When a surface Ru atom (bonded to 9 Ru, and to Si and I of the adsorbate; 0.1 Å above the adsorbate-free surface's top heavy atom) beside reacted SiH2I2 (split into Si (on Ru), 2 × H (on Ru) and 2 × I (on Ru)) on adsorbate-free Ru(0001) (surface coverage 0.99 nm⁻²) is calculated with r2SCAN on r2SCAN+rVV10 geometries (remark: other products may be lower), the Bader charge on Ru in the ground state is -0.13 e and the final-state Bader charge of Ru, including the core-hole charge is -0.38 e.